Simulation summary

DFT-LDA predicts that PtAg₃ (#221) (remark: without LO-TO splitting) has a maximum zone-center phonon frequency (no LO-TO splitting) of 197 cm^-1.